Calculated properties

Lu₂O₇Ta₂ (space group Fd3̄m) / r²SCAN / electrons per atom (filled shells, O 2p): 4.9 / band centre from the Fermi level (filled shells, O 2p): -6.63 eV